Calculated properties

LiGaTeS (I2_12_12_1) / r²SCAN / theoretical density: 4.01 g/cm3 / energy above the convex hull of competing phases: 36 meV per atom / cohesive energy (E_coh): 3.34 eV per atom
YAlCO (P6_3mc) / r²SCAN / minimum directional electron effective mass: 0.38 m0 / effective electron mass mn* in the direction of largest mass: 1.57 m0 / energy of the next band above the CBM at the same k-point, relative to the CBM: 0.36 eV / minimum energy separation to the next conduction band for states near the CBM: 0.17 eV / energy separation between the CBM and the opposite-spin conduction band edge: 0.00 eV / mh* along the lightest direction: 0.71 m0
Mg2AlCr3S8 (R-3m), temperature: 300 / Boltzmann equation in PBEsol (remark: without scattering by spins) / directionally averaged lattice thermal conductivity κl at room temperature from the phonon BTE with PBEsol force constants: 15.53 W m-1 K-1 / phonon thermal conductivity κph in the direction where it is lowest, from the Boltzmann equation with the PBEsol functional at room temperature: 14.68 W m-1 K-1 / max/min anisotropy ratio of κ_lat at room temperature from Boltzmann transport calculations using the PBEsol functional: 1.09
Y2Ge (P-62m) / r²SCAN / cell volume per atom: 25.9 Å^3/atom
Ba2PtCu(0001) surface (R3m) / r2SCAN+rVV10 / E_surf: 0.26 J m⁻²
FeNiPt2 (P4/mmm) / r²SCAN / theoretical density: 15.49 g/cm3 / energy above the convex hull of competing phases: -25 meV per atom / cohesive energy (E_coh): 5.47 eV per atom / DOS at the Fermi level: 0.54 per eV per atom; vs experimental value: density = 15.39 g/cm³ (ferronickelplatinum, calculated from X-ray cell)
CaMoN3 (C2/m) / HSE / BTE-calculated a-axis lattice thermal conductivity κL at room temperature at the HSE06 level: 4.87 W m-1 K-1 / HSE06 phonon thermal conductivity in the b direction at room temperature from Boltzmann transport theory: 9.60 W m-1 K-1 / BTE-predicted c-direction phonon thermal conductivity κph at room temperature in HSE06: 6.87 W m-1 K-1 / HSE06 BTE mean free path Λ50 at 50% thermal conductivity accumulation at room temperature: 26.9 nm / directionally averaged lattice thermal conductivity κL of the isotopically pure crystal at room temperature from the HSE06 phonon BTE: 7.15 W m-1 K-1 / Γ_4ph/Γ_total of heat-carrying modes (300 K, BTE, HSE06): 8.0 %
chalcopyrite MgSnAs2 / r2SCAN+rVV10 / r2SCAN Boltzmann-transport lattice thermal conductivity κl along the best-conducting direction at room temperature: 13.44 W m-1 K-1
Ca4CdSe5 (R3m) / r²SCAN / net spin moment: 0.00 Bohr magnetons per atom
InNb3O9 (P2_1) / GGA-PBEsol / cell volume per atom: 12.0 Å^3/atom
half-Heusler TiPtGe (F-43m) / HSEsol / enthalpy of formation: -1.04 eV per atom
Y3MoO6 (Ia-3) / HSE / net spin moment: 0.00 Bohr magnetons per atom
Ba4In2Te2Se5 (P4/mbm) / r²SCAN / rigidity modulus: 16 GPa / Young's modulus: 40 GPa
CaGeO3 (R-3) / HSE / theoretical band gap: 5.78 eV
Rh3CuAl2 (P4/mmm), (103) surface / r²SCAN / E_surf: 2.19 J m⁻²
stannite-type Cu2HgSnTe4 / r2SCAN+rVV10 / bulk modulus B0: 52 GPa
Pb6Te5(021) surface (C2/m) / r2SCAN+rVV10 / WF: 3.68 eV
Y2RuGa4Ge2 (I4/mmm) / r²SCAN / theoretical density: 6.67 g/cm3 / energy above the convex hull of competing phases: 14 meV per atom / cohesive energy (E_coh): 4.37 eV per atom / DOS at the Fermi level: 0.38 per eV per atom
SiNCl (Pca2_1) / GW (G0W0 from r2SCAN) / theoretical band gap: 8.27 eV
Al2SiS (I-42d) / r²SCAN / cell volume per atom: 21.6 Å^3/atom
CrAs(20-21) surface (P6_3/mmc) / r²SCAN / WF: 4.78 eV
PbVO3 (P4mm), temperature: 300 / HSE (remark: without scattering by spins) / κL along the highest-κL direction (BTE, HSE06, 300 K): 13.00 W m-1 K-1 / directionally averaged lattice thermal conductivity κL of the isotopically pure crystal at room temperature from the HSE06 phonon BTE: 10.96 W m-1 K-1 / BTE-calculated a-axis lattice thermal conductivity κL at room temperature at the HSE06 level: 13.00 W m-1 K-1 / HSE06 phonon thermal conductivity in the b direction at room temperature from Boltzmann transport theory: 13.00 W m-1 K-1 / BTE-predicted c-direction phonon thermal conductivity κph at room temperature in HSE06: 6.79 W m-1 K-1
Sr5Bi3O12 (P-1) / r²SCAN / enthalpy of formation: -2.15 eV per atom
Zr2NiSi (P2_1/m) / phonons alone in r2SCAN, at 300 K / electronic mean free path ℓ at room temperature calculated with r²SCAN: 2.8 nm